DFT results

[DFT (HSE06)] NaCoF3 (Cmcm): energy gap E_g of the HSE06 starting point for one-shot GW = 5.01 eV
[DFT (HSE06)] NiMn2O4 (Imma), start: HSE06: energy gap E_g of the HSE06 starting point for one-shot GW = 1.37 eV
[DFT (HSE06)] ZnCrF6 (R-3), start: HSE06: energy gap E_g of the HSE06 starting point for one-shot GW = 3.11 eV
[DFT (HSE06)] alpha-CrO(OH) (R3m): energy gap E_g of the HSE06 starting point for one-shot GW = 4.85 eV
[DFT (HSE06)] AgCoF3 (R-3c), start: HSE06: energy gap E_g of the HSE06 starting point for one-shot GW = 3.03 eV
[DFT (HSE06)] FeO (P2_1/c), start: HSE06: energy gap E_g of the HSE06 starting point for one-shot GW = 1.99 eV
[DFT (HSE06)] MgCoFe4O8 (R3m): energy gap E_g of the HSE06 starting point for one-shot GW = 2.08 eV
[DFT (HSE06)] rutile FeF2 (P42/mnm): energy gap E_g of the HSE06 starting point for one-shot GW = 3.62 eV